Within PBEsol, diffusion of the Sc_{In}-V_{In} complex in InP (path: the lowest for long-range travel, charge -3) (remark: a rival form or path lies close; the same calculation in r2SCAN missed its lab check) is found to have a lowest principal value of the saddle's elastic dipole less the ground state's orientation average (positive if it expands the crystal) of -3.2 eV, a middle principal value of the saddle's elastic dipole less the ground state's orientation average (positive if it expands the crystal) of 1.6 eV and a highest principal value of the saddle's elastic dipole less the ground state's orientation average (positive if it expands the crystal) of 4.0 eV.
polar o-ZrO2 with 6.25% of the cations replaced by Nd and 1.56% of the O sites left vacant as compensation ((111) layer under equibiaxial strain of +2%, one Zr30Nd2O63 special quasi-random cell, domain-wall-free switching through Pbcm with oxygen displaced across the cation layers) was studied in r2SCAN+rVV10 (remark: this method missed its lab check; real films switch at far lower fields), where its intrinsic coercive field from the path's steepest slope (forward) equals 16.4 MV/cm and its intrinsic coercive field from the path's steepest slope (backward) equals 14.8 MV/cm.
Within LAK on r2SCAN geometries, an O atom (bonded to 2 Ga and 2 Zn; 3.09 Å from the defect) at interstitial H (charge -1; as H on metal; nearest metals Zn at 1.7 Å, Zn at 1.7 Å, Ga at 2.6 Å, Ga at 3.0 Å and Zn at 3.6 Å) in amorphous In-Ga-Zn oxide (In:Ga:Zn = 1:3:2) (remark: such values missed their lab check; a learned potential made the glass; usually not the lowest form at this charge; the sign means little, as η is near 1) is found to have a quadrupole coupling C_Q of ¹⁷O of -3.13 MHz.
Within r2SCAN ΔSCF on r2SCAN+rVV10 geometries, a Si atom (in a molecule with no bond to the surface; bonded to 3 O and C) of intact adsorbed SiPh(OMe)3 on α-cristobalite SiO2(101) surface with 2.4 OSi(CH3)3 and 2.4 OH groups per nm² (θ = 0.61 nm⁻²) (remark: its lab check passed, but had no case like this; one of several forms of this termination) is found to have a core-level Si 2p3/2 binding energy (from the vacuum level of the adsorbate-free surface, calibrated to one measured line) of 106.97 eV, a core-level Si 2p3/2 binding-energy shift (relative to the substrate's own line) of -0.87 eV, an initial-state part of the Si 2p3/2 shift (relative to the substrate's own line) of -0.64 eV and a final-state (screening) part of the Si 2p3/2 shift (relative to the substrate's own line) of -0.23 eV.